Simulation summary

- Lu3 Ni5 O12 in Ia-3d: r²SCAN+U bulk elastic modulus 173 GPa
- Ca2 O8 Sn3 in P6<sub>3</sub>mc: DFT (r2SCAN) elastic constant C<sub>11</sub> 220 GPa, elastic constant C<sub>12</sub> 108 GPa, elastic constant C<sub>13</sub> 79.9 GPa, elastic constant C<sub>33</sub> 122 GPa, elastic constant C<sub>44</sub> 25.5 GPa
- Ca1 La1 Mg2 Sn2 in P-3m1: DFT (r2SCAN) shortest Mg–Sn distance 2.87 Å, shortest Ca–Mg distance 3.28 Å, shortest La–Sn distance 3.48 Å
- HgS in P42/mnm: r²SCAN+rVV10 ε<sub>1</sub> at 633 nm 7.7, imaginary part of the relative permittivity at 633 nm 2.8
- Cs3 H9 Mn2 in P6<sub>3</sub>/mmc: r²SCAN shifted to the HSE06 gap ordinary-ray index of refraction at a wavelength of 589 nm 1.77, refractive index along the c axis at 589 nm 2.33
- As2 Bi1 Hf4 Sb1 in P-6m2: DFT (r2SCAN) shear elastic modulus 62.1 GPa, Young's modulus of elasticity 158 GPa, transverse contraction ratio 0.28, volumetric mass density 11.3 g/cm^3, modulus of hydrostatic compression 117 GPa, universal anisotropic index 1.1
- B1 Cu1 F5 in P4/n: r²SCAN+U abs(C<sub>Q</sub>) for B 0.135 MHz, highest zero-field quadrupole resonance frequency of the B nuclei 0.068 MHz
- Ba2 Mn1 O6 Ta1 in C2/c: r²SCAN+U shear elastic modulus 85.0 GPa, Young's modulus of elasticity 214 GPa, transverse contraction ratio 0.26, volumetric mass density 7.50 g/cm^3, modulus of hydrostatic compression 147 GPa, universal anisotropic index 0.28
- Co1 Sr1 Zn1 in Imma: DFT (r2SCAN) DOS at E<sub>F</sub> 0.38 per eV per atom
- In1 La1 Se2 in Amm2: hybrid DFT (HSE06) calculated energy gap 0.32 eV
- In1 Mg3 Sn4 Sr2 in P-4m2: DFT (r2SCAN) DOS at E<sub>F</sub> 0.18 per eV per atom
- Fe1 Hf2 Rh1 in Fm-3m: DFT (r2SCAN) wavelength of the dip in reflectivity 410 nm, dip reflectivity R<sub>dip</sub> 40 %
- Pd4 Sb12 Sn1 in Im-3: r²SCAN+rVV10 number of electrons in occupied 5s states per Sb atom 1.8, occupied Sb 5s band centre relative to E<sub>F</sub> -9.52 eV, number of electrons in occupied 5p states per Sb atom 3.2, occupied Sb 5p band centre relative to E<sub>F</sub> -3.51 eV
- Ca2 Cl9 Cu1 Rb3 in C2/m: r²SCAN+rVV10 hole eff. mass (b direction) 2.7 m₀, effective mass of holes in a direction inclined at 14° to [10−1] 26 m₀
- Cl1 In5 S5 in P2<sub>1</sub>/m: hybrid DFT (HSE06) calculated smallest direct band-gap energy E<sub>g</sub>,dir 2.03 eV, calculated band gap with SOC 1.93 eV
- As1 Cl1 Hg3 S4 in P6<sub>3</sub>mc: DFT (r2SCAN) electron effective mass in the ab plane 0.28 m₀, electron effective mass m<sub>e</sub>* along the c direction 1.5 m₀
- Be4 Cr1 Ir1 in F-43m: DFT (r2SCAN) plasma frequency 3.84 eV, root-mean-square Fermi velocity 6.00 ×10⁵ m/s, λ × ρ<sub>0</sub> 20.7 ×10⁻¹⁶ Ω m², degree of spin polarization of the current 100 %
- CaAgAs in Pnma: r²SCAN shifted to the HSE06 gap index of refraction for a-polarized light (589 nm) 4.24, refractive index n<sub>b</sub> at 589 nm 3.76, refractive index along the c axis at 589 nm 4.90
- Ba1 Ge2 in P4<sub>3</sub>32: DFT (r2SCAN) Ge–Ge nearest-neighbor distance 2.56 Å, shortest Ba–Ge distance 3.43 Å
- ordered LaPd<sub>3</sub>Sb<sub>0.5</sub>P<sub>0.5</sub> in Pmmn: DFT (r2SCAN) number of electrons in occupied 5s states per Sb atom 1.5, occupied Sb 5s band centre relative to E<sub>F</sub> -10.51 eV, number of electrons in occupied 5p states per Sb atom 3.6, occupied Sb 5p band centre relative to E<sub>F</sub> -3.65 eV, number of electrons in occupied 3p states per P atom 3.6, occupied P 3p band centre relative to E<sub>F</sub> -4.70 eV
- Ca2 Cs3 O6 Pu1 in C2/m: DFT (r2SCAN) electron effective mass m<sub>e</sub>* along the a direction 6.5 m₀, electron m* (∥ b) 6.7 m₀
- La4MgGe2 in Cc: DFT (r2SCAN) average net Bader charge per La atom 1.06 e, average net Bader charge per Mg atom -0.20 e, average net Bader charge per Ge atom -2.01 e
- Hf5Co3 in P63/mcm: DFT (r2SCAN) magnetization M 0.00 μB per atom
- Bi2 Si1 Zr6 in P-62m: DFT (r2SCAN) DOS at E<sub>F</sub> 0.35 per eV per atom
- Au3 La2 Zn2 in Cmcm: DFT (r2SCAN) interband imaginary permittivity ε″ at 3 eV 8.5, interband imaginary permittivity ε″ at 5 eV 7.7
- B6 Ba3 H2 O13 in Pc: DFT (r2SCAN) effective mass of electrons 0.96 m₀
- Ir6 Mg1 Si4 in P-6m2: DFT (r2SCAN) DOS at E<sub>F</sub> 0.28 per eV per atom
- Dy1 Li4 S8 Y3 in R-3m: DFT (r2SCAN) electron effective mass in the ab plane 0.47 m₀, electron effective mass m<sub>e</sub>* along the c direction 0.58 m₀
- C<sub>20</sub>H<sub>6</sub>F<sub>10</sub>N<sub>2</sub> in P-1: r²SCAN+rVV10 ΔE(VB1–VB2) 0.59 eV
- Al1 Au1 Cl6 K2 in C2: r²SCAN+rVV10 calculated smallest direct band-gap energy E<sub>g</sub>,dir 4.54 eV, calculated band gap with SOC 4.02 eV
- Cu3 P1 S4 in I-42m: DFT (r2SCAN) elastic constant C<sub>11</sub> 121 GPa, elastic constant C<sub>12</sub> 70.0 GPa, elastic constant C<sub>13</sub> 74.1 GPa, elastic constant C<sub>33</sub> 119 GPa, elastic constant C<sub>44</sub> 51.7 GPa, elastic constant C<sub>66</sub> 49.3 GPa
- Cr2Am(P2O7)2 in P-1: hybrid DFT (HSE06) calculated energy gap 1.81 eV